Compound & Space group & System & Theory & Remark & Theoretical band gap [eV] & experiment \\
\hline
RuPdZnGa & F-43m & (110) surface, 4.2 Å film & DFT-HSE06 & - & 0.00 & - \\
Ag1 Cu1 W1 & - & (100)-oriented film, thickness ~11 Å, Au replacing the outermost Ag atoms & DFT-HSE06 & - & 0.00 & - \\
monoclinic Ge3 S1 Se1 Te1 & Cm, no. 8 & (010) surface plane, 7.9 Å thick & DFT-HSE06 & - & 1.18 & - \\
hexagonal Au1 In1 Yb1 & P-62m, no. 189 & - & DFT-PBEsol & - & 0.00 & - \\
orthorhombic Co2 Ge1 Mn2 Si1 & Pmn21, no. 31 & - & DFT-r2SCAN & - & 0.00 & - \\
tetragonal Nb2 Si2 Ta1 & P4/mbm, no. 127 & (100) surface plane, 13.4 Å thick & DFT-HSE06 & - & 0.00 & - \\
monoclinic Nb2 S7 Se3 Sn3 & Cm, no. 8 & - & DFT-r2SCAN & doubtful: the gap is so narrow that the bands may be crossed or inverted & 0.09 & - \\
orthorhombic Bi1 Mg5 Rh6 & Cmmm, no. 65 & (010) surface plane, 19.8 Å thick & HISS & - & 0.00 & - \\
BaTiO3 & C2/c & - & HISS & - & 6.67 & BaTiO3 (tetragonal, P4mm): band gap 3.3 eV \\
rhombohedral magnesium bismuthide & R-3c, no. 167 & (0001) surface plane, 17.2 Å thick & MS-PBEl & - & 0.33 & Mg3Bi2 (amorphous): optical gap 0.26 eV (film, 85 K, as deposited, unannealed, optical absorption) \\
hexagonal Cu2 Nb1 & P6/mmm, no. 191 & (10-11) surface plane, 10.5 Å thick & HISS & - & 0.00 & - \\
hexagonal Au1 In3 Ni2 Y3 & P-62m, no. 189 & (10-10) surface plane, 19.5 Å thick & DFT-HSE06 & - & 0.00 & - \\